* clean β-Si<sub>3</sub>N<sub>4</sub>(10-10) slab, Cl atom (bonded to Si, and to Si of the surface) of intact adsorbed SiMe3Cl, coverage 0.76 per nm²: HSE06 ΔSCF on r2SCAN+rVV10 geometries (remark: its lab check passed, but had no case like this; at best metastable, as a reacted form is lower) Cl 2p3/2 BE (vs. E<sub>vac</sub> of the adsorbate-free surface, one-point calibration to experiment) 206.96 eV
* clean GaN(10-10), Cl atom (bonded to Al) of intact adsorbed AlCl3, coverage 1.01 per nm²: HSE06 ΔSCF on r2SCAN+rVV10 geometries (remark: its lab check passed, but had no case like this; at best metastable, as a reacted form is lower) Cl 2p3/2 BE (vs. E<sub>vac</sub> of the adsorbate-free surface, one-point calibration to experiment) 204.04 eV
* clean m-HfO<sub>2</sub>(-111), Cl atom (bonded to Ta; Cl-Ta 2.31 Å; one of 2 alike) of intact adsorbed TaCl5, coverage 0.76 per nm²: PBEsol ΔSCF on r2SCAN+rVV10 geometries (remark: its lab check passed, but had no case like this) Cl 2p3/2 BE (vs. E<sub>vac</sub> of the adsorbate-free surface, one-point calibration to experiment) 204.20 eV
* adsorbate-free Co(0001), Cl atom (bonded to 3 Co of the surface) of the adsorbed product of the step TaCl5 → TaCl4* + Cl*, coverage 1.19 per nm²: r2SCAN ΔSCF on r2SCAN+rVV10 geometries (remark: its lab check passed, but had no case like this; the product may have lower forms) Cl 2p3/2 core-level binding energy relative to E<sub>F</sub> (calibrated against one experimental peak) 198.63 eV
* adsorbate-free Rh(111), Cl atom (bonded to 3 Rh of the surface; one of 2 alike) of reacted WOCl4 (split into Cl2OW (on Rh) and 2 × Cl (on Rh)), coverage 1.01 per nm²: r2SCAN ΔSCF on r2SCAN+rVV10 geometries (remark: its lab check passed, but had no case like this; other products may be lower) Cl 2p3/2 core-level binding energy relative to E<sub>F</sub> (calibrated against one experimental peak) 198.56 eV
* α-cristobalite SiO2(101) with 4.9 Cl per nm², surface Cl atom (bonded to Ga of the adsorbate; 0.7 Å above the adsorbate-free surface's top heavy atom) beside reacted GaMe3 (split into C2H6ClGa (with Cl from the slab, with no bond to the surface) and CH3 (on Si)), coverage 0.61 per nm²: r2SCAN ΔSCF on r2SCAN+rVV10 geometries (remark: its lab check passed, but had no case like this; other products may be lower) Cl 2p3/2 BE (vs. E<sub>vac</sub> of the adsorbate-free surface, one-point calibration to experiment) 204.13 eV
* F/Si(111) (1 ML, one F on each top Si), Cl atom (bonded to Si of the surface) of reacted BCl3 (split into BCl2F (with F from the slab, with no bond to the surface) and Cl (on Si)), coverage 0.87 per nm²: HSE06 ΔSCF on r2SCAN+rVV10 geometries (remark: its lab check passed, but had no case like this; an idealized termination; other products may be lower) Cl 2p3/2 BE (vs. E<sub>vac</sub> of the adsorbate-free surface, one-point calibration to experiment) 205.35 eV
* adsorbate-free Cu(100), Cl atom (bonded to 4 Cu of the surface; one of 2 alike) of reacted Cl2 (split into 2 × Cl (on Cu)), coverage 0.99 per nm²: PBEsol ΔSCF on r2SCAN+rVV10 geometries (remark: other products may be lower) Cl 2p3/2 core-level binding energy relative to E<sub>F</sub> (calibrated against one experimental peak) 198.75 eV